wurtzite ZnO, N at the O position complexed with Ag at the Zn position, charge +1, spin 1/2, about Cs symmetry, nucleus: Zn with 4 O at 1.92 to 2.10 Å, 2.83 Å from the atom with the most spin, mean of 2 alike
functional: PBEsol on HSE06 geometries
remark: this charge is never the stable one; the ground state is unsure; the isotropic part lacks core polarization
isotropic hyperfine coupling constant of ⁶⁷Zn: 14.3 MHz
⁶⁷Zn anisotropic hyperfine constant b (A∥ = a + 2b): 2.54 MHz